At the TASK level, an O vacancy near the interface of amorphous La2O3 on amorphous HfO2 (3.5 Å into the amorphous La2O3 from interface 1, at a site bonded to 4 La) (remark: one site in one model; shallow levels aren't counted; the defect moves or rebonds away from this site; includes a wider rearrangement of the stack; a charge that is stable in HSE06 wasn't tried in r2SCAN; a lower structure may be missing) shows a stable charge with the Fermi level at the VBM of amorphous La2O3 of 2 e and a stable charge with the Fermi level at the CBM of amorphous La2O3 of -2 e.
According to r²SCAN, interstitial O near the interface of amorphous La2O3 on amorphous SiO2 (2.7 Å into the amorphous La2O3 from interface 1, bonded to 2 La + 1 O at charge 0, bonded to 3 La + 1 Si at charge -2) (remark: one site in one model; shallow levels aren't counted; includes a wider rearrangement of the stack; the defect moves or rebonds away from this site) has a stable charge with the Fermi level at the VBM of amorphous La2O3 of 0.00 e and a stable charge with the Fermi level at the CBM of amorphous La2O3 of -2 e.